Simulation summary

r2SCAN with spin–orbit coupling gives sodium sulfate-V a valence spin splitting of 0.00 meV, a valence spin splitting coefficient α of 0.00 eV Å, a conduction spin splitting of 0.00 meV and a conduction spin splitting coefficient α of 0.00 eV Å. r2SCAN with spin–orbit coupling predicts that monoclinic RbPa2SbS8 in Cm has a valence spin splitting of 4 meV and a conduction spin splitting of 76 meV. r2SCAN with spin–orbit coupling gives tetragonal NaLi2PS4 in I-42m a valence spin splitting of 11 meV, a valence spin splitting coefficient α of 0.13 eV Å and a conduction spin splitting of 0.00 meV. r2SCAN with spin–orbit coupling predicts that monoclinic TaOBr2Cl in C2/m has a valence spin splitting of 0.00 meV, a valence spin splitting coefficient α of 0.00 eV Å, a conduction spin splitting of 0.00 meV and a conduction spin splitting coefficient α of 0.00 eV Å. r2SCAN with spin–orbit coupling predicts that tetragonal Cu2MgSnTe4 in I-4 has a valence spin splitting of 0.00 meV, a valence spin splitting coefficient α of 0.21 eV Å, a conduction spin splitting of 11 meV and a conduction spin splitting coefficient α of 0.57 eV Å. r2SCAN with spin–orbit coupling predicts that trirutile magnesium tantalate has a valence spin splitting of 0.00 meV, a valence spin splitting coefficient α of 0.00 eV Å, a conduction spin splitting of 0.00 meV and a conduction spin splitting coefficient α of 0.00 eV Å. r2SCAN with spin–orbit coupling predicts that orthorhombic SrTeS3 in P2_12_12_1 has a valence spin splitting of 10 meV, a conduction spin splitting of 19 meV and a conduction spin splitting coefficient α of 0.15 eV Å. r2SCAN with spin–orbit coupling predicts that wurtzite-derived Zn3WN4 has a valence spin splitting of 1 meV, a conduction spin splitting of 0.00 meV and a conduction spin splitting coefficient α of 0.06 eV Å.